| crystal | symmetry | system | functional | remark | result | observed |
|---|---|---|---|---|---|---|
| hexagonal Mn3Se4 | P6_3/m | alternating spin-up and spin-down (0001) planes | MS0 | doubtful: it includes the strain energy of another functional's geometry | energy relative to the FM-initialized state -26.05 meV per Mn atom | - |
| rhombohedral Al5P2AsSb2 | R3m | - | DFT (r2SCAN) | - | atomic volume 24.4 Å^3/atom | - |
| Ir2PtGa3 | P4/mmm | - | WC | - | density of states N(E) averaged over approximately EF ± 0.2 eV 0.499 states/eV per atom | - |
| trigonal VCrC | P-31m | - | r²SCAN+rVV10 | - | enthalpy of formation -0.29 eV atom⁻¹ | - |
| cubic SrGa6 | Pm-3m | - | vdW-DF2 | - | enthalpy of formation 0.07 eV atom⁻¹ | - |
| trigonal BaBi2Se6 | P-31m | - | MACE-MPA-0 (machine-learned potential) | - | softest optical mode frequency at q = 0 (negative if unstable) -82.01 cm⁻¹ | - |
| monoclinic C8H6O2 | P2_1/c | - | r²SCAN+D3(BJ) | - | atomic volume 9.9 Å^3/atom | - |
| monoclinic Y6As2SbBi3 | C2/m | - | PET-MAD-S 1.6 (machine-learned potential) | - | VRH shear modulus G 35.91 GPa; polycrystalline Young's modulus (Hill) 88.92 GPa; Poisson's ratio from the Hill-averaged bulk and shear moduli 0.238; polycrystalline longitudinal sound velocity 3.898 km s⁻¹; polycrystalline transverse sound velocity 2.285 km s⁻¹; ΘD (elastic) 246.0 K | - |
| trigonal TaNbC2 | P-3m1 | under 8 GPa | MACE-MPA-0 (machine-learned potential) | - | atomic volume 12.8 Å^3/atom | - |
| FeCuSn | Cmcm | - | DFT-PBEsol | - | atomic volume 14.3 Å^3/atom | - |
| monoclinic AuAg | P2_1/m | - | DFT (r2SCAN) | - | atomic volume 17.5 Å^3/atom | - |
| tetragonal TiFe2Zn | P4/mmm | - | r²SCAN+rVV10 | doubtful | enthalpy of formation -0.05 eV atom⁻¹ | - |
| trigonal In2TeSe | P3m1 | ordered, space group P3m1, 17% unlike pairs | HSE06+D3 | - | computed Eg 0.86 eV | - |
| tetragonal Sc5Sb4Se | I4/m | at the lattice parameters of Sc5As4Se | DFT (r2SCAN) | - | density of states N(E) averaged over approximately EF ± 0.2 eV 0.224 states/eV per atom | - |
| α-tungsten monoboride | - | ε_biax = +1% in the (110) plane, all other strains zero | DFT (r2SCAN) | - | computed Eg 0.00 eV | unstrained WB (I41/amd): band gap = 0 eV (a metal, no gap) |
| orthorhombic Mg2MoO5 | Cmcm | - | hybrid DFT (HSE06) | - | computed minimum direct band gap 3.459 eV; median energy of optical excitations 6.689 eV | - |
| hexagonal ZrCo6Ge4Si2 | P-6m2 | - | PET-OMat-S (machine-learned potential) | - | enthalpy of formation -0.43 eV atom⁻¹ | - |
| SnSi4Ge4C | Cm | +2.25% biaxial strain in the (100) plane | PET-OMat-S (machine-learned potential) | - | E_strained − E_unstrained 9.835 meV atom⁻¹; average in-plane stress (tensile positive) 3.351 GPa | - |
| Eu2BiSb2 | Immm | +2% uniaxial strain along [010] | BEEF-vdW | - | magnetic moment per atom 2.73 Bohr magnetons per atom | - |
| Pb4BeS4Te | I4/m | - | MACE-MPA-0 (machine-learned potential) | - | VRH shear modulus G 10.11 GPa; polycrystalline Young's modulus (Hill) 27.42 GPa; elastic stiffness c11 59.63 GPa; elastic stiffness c12 18.97 GPa; elastic stiffness c13 14.33 GPa; elastic stiffness c33 71.40 GPa | - |
| tetragonal Sr5Ca | P4/mmm | - | r²SCAN-L | - | density of states N(E) averaged over approximately EF ± 0.2 eV 1.509 states/eV per atom | - |
| tetragonal NiCo2Ge2 | P4/mbm | under 5 GPa | GAM | - | atomic volume 11.7 Å^3/atom | - |
| trigonal NaPb3Ta2O9 | P-3m1 | - | BEEF-vdW | doubtful: it includes the strain energy of another functional's geometry | enthalpy of formation -1.94 eV atom⁻¹ | - |
| tetragonal In3Sb2As | I-4m2 | - | MACE-MPA-0 (machine-learned potential) | - | softest optical mode frequency at q = 0 (negative if unstable) 43.67 cm⁻¹ | - |
| hexagonal CsRbPdGe2 | P-6m2 | - | DFT (LDA) | without LO-TO splitting | highest optical phonon frequency at Γ 387 cm⁻¹ | - |
| rhombohedral BaIrRh2In4 | R-3m | - | optB88-vdW | - | density of states N(E) averaged over approximately EF ± 0.2 eV 0.524 states/eV per atom | - |
| Mg2Ga2O5 | P63/mmc | - | DFT-PBEsol | - | bulk modulus K 160 GPa | - |
| rhombohedral Ti3TaC2N2 | R-3m | - | PET-OMAD-S (machine-learned potential) | - | softest optical mode frequency at q = 0 (negative if unstable) 128.5 cm⁻¹ | - |
| Ti3MoRu2 | P4/mmm | - | DFT (LDA) | - | atomic volume 14.1 Å^3/atom | - |
| monoclinic LiYI4 | P2/m | - | rev-vdW-DF2 | - | atomic volume 36.6 Å^3/atom | - |
| hexagonal Ga2AlN2P | P6_3mc | - | rev-vdW-DF2 | - | atomic volume 14.2 Å^3/atom | - |
| Mn3Sn | Fm-3m | -4.5% uniaxial strain along [001], other dimensions held | WC | not the ground state; doubtful | density of states N(E) averaged over approximately EF ± 0.2 eV 0.708 states/eV per atom; mean magnitude of the group velocity on the Fermi surface 1.856 10⁵ m/s; spin polarization P close to the Fermi level 93.03 %; highest spin moment of any atom 2.880 Bohr magnetons | unstrained Mn3Sn (phase not stated): ordered moment = 3 μB (for Mn, approximate, non-collinear 120 degree order) |